At the r²SCAN0 level, KZn7Pd7NbF48 in P1 shows a magnetic moment of 0.00 μB/atom.
According to r²SCAN, zirconium tantalum gallium carbide (Zr3Ta2Ga3C) in Cmcm has a bulk modulus of 146 GPa.
According to r²SCAN+rVV10, Ta35AgTe5Se5 in P4 has a formation energy of -0.22 eV/atom.
According to r²SCAN+rVV10, cadmium indium bismuth oxide (CdIn39Bi39O) in Pm has a formation energy of -0.04 eV/atom.
At the LDA against the same structure relaxed again level, pyrochlore Lu2Ti2O7 in Fd-3m (compare: structure) shows an energy in LDA above the lower structure in its try's report of -28 meV per atom.
At the r²SCAN level, hafnium tin nitride (Hf11Sn2N10) in P63/mmc shows a density of 12.92 g/cm³, an energy above competing phases of 32 meV/atom, a cohesive energy of 7.08 eV/atom and a states at Fermi level of 0.16 per eV per atom.
At the r²SCAN level, ruthenium germanide (RuGe) in Pm-3m shows a density of 10.58 g/cm³, an energy above competing phases of 57 meV/atom, a cohesive energy of 5.30 eV/atom and a states at Fermi level of 0.18 per eV per atom.
At the r²SCAN level, a (0001)-oriented surface of intermetallic Mg12Zn7Al2 in P-3 shows a surface energy of 0.53 J/m2.